## SrCd2Ge2 (strontium cadmium germanide) (#139), (1 0 0)-oriented surface, 6.7 Å film
rev-vdW-DF2 results
remark: doubtful: it includes the strain energy of another functional's geometry
specific surface energy: 0.76 J m⁻²

## intermetallic Hf2Ni2Sn(1 0 0) slab (#136), 7.0 Å film
DFT (PBEsol) results
specific surface energy: 2.09 J m⁻²

## intermetallic V5Au(1 0 0) slab (#65), 4.4 Å film
mBEEF results
remark: doubtful: it includes the strain energy of another functional's geometry
specific surface energy: 2.35 J m⁻²

## FeAsSe (P21/c), (001) surface, 10.8 Å film
r²SCAN+rVV10 results
remark: doubtful: it includes the strain energy of another functional's geometry
specific surface energy: 1.09 J m⁻²

## intermetallic La2IrPd(1 1 0) slab (#123), 7.6 Å film
BLYP results
remark: doubtful: it includes the strain energy of another functional's geometry
specific surface energy: 0.71 J m⁻²

## Cd5Se3Te2 (I-4m2), (100) surface, 6.6 Å film
DFT-LDA results
remark: doubtful: it includes the strain energy of another functional's geometry
specific surface energy: 0.40 J m⁻²

## UN2 (uranium nitride) (#225), (1 1 1)-oriented surface, 12.1 Å film
PET-OMat-S (machine-learned potential) results
specific surface energy: 0.98 J m⁻²

## Sr2MgSn (Fm-3m), (110) surface, 14.2 Å film
rev-vdW-DF2 results
remark: doubtful: it includes the strain energy of another functional's geometry
specific surface energy: 0.59 J m⁻²

## TiAl (Pmma), (010) surface, 13.5 Å film
MACE-MPA-0 (machine-learned potential) results
specific surface energy: 1.47 J m⁻²

## ZnPo (F-43m), (110) surface, 15.5 Å film
optB86b-vdW results
remark: doubtful: it includes the strain energy of another functional's geometry
specific surface energy: 0.34 J m⁻²

## Cs2ThH2S4(1 1 0) slab (#2), 13.1 Å film
MACE-MPA-0 (machine-learned potential) results
specific surface energy: 0.32 J m⁻²

## Ba6O5F(0 1 0) slab (#12), 11.6 Å film
r2SCAN meta-GGA results
specific surface energy: 0.87 J m⁻²

## IrSbP(0 1 0) slab (#14), 6.2 Å film
SevenNet-0 (machine-learned potential) results
specific surface energy: 0.64 J m⁻²

## InGaAl3P5 (Imm2), (010) surface, 7.8 Å film
MACE-MPA-0+D3(BJ) (machine-learned potential) results
specific surface energy: 0.98 J m⁻²

## intermetallic HfNi2Ga(1 1 0) slab (#225), 4.2 Å film
AM05 results
remark: doubtful: it includes the strain energy of another functional's geometry
specific surface energy: 2.07 J m⁻²

## intermetallic AuCu3Sn2Bi2(11-20) slab (#156), 4.3 Å film
PET-OMat-S (machine-learned potential) results
specific surface energy: 0.54 J m⁻²

## intermetallic V4Ru4Ni5(1 0 0) slab (#87), 13.8 Å film
mBEEF results
remark: doubtful: it includes the strain energy of another functional's geometry
specific surface energy: 2.98 J m⁻²

## Mg4PdAu2 (R-3m), (0001) surface, 21.9 Å film
HSE06 hybrid DFT results
remark: doubtful: it includes the strain energy of another functional's geometry
specific surface energy: 0.82 J m⁻²

## Mg2HfO4 (C2/m), (100) surface, 10.6 Å film
r2SCAN meta-GGA results
specific surface energy: 0.81 J m⁻²

## intermetallic TiTa2Ru4Al(11-20) slab (#166), 6.5 Å film
HSE06 hybrid DFT results
remark: doubtful: it includes the strain energy of another functional's geometry
specific surface energy: 2.86 J m⁻²

## Hf2Zn (I4/mmm), (100) surface, 11.2 Å film
DFT (PBEsol) results
specific surface energy: 2.11 J m⁻²

## CdZn4Te5 (cadmium zinc telluride) (#82), (1 0 0)-oriented surface, 14.6 Å film
HSE06 hybrid DFT results
specific surface energy: 0.54 J m⁻²

## CsPb2F5 (I4/mmm), (100) surface, 7.1 Å film
r2SCAN meta-GGA results
remark: doubtful: the cell's symmetry or starting geometry may have kept it from a lower structure
specific surface energy: 0.37 J m⁻²

## Cu2CdGeSeTe3(0 1 0) slab (#8), 12.8 Å film
DFT (PBEsol) results
specific surface energy: 0.54 J m⁻²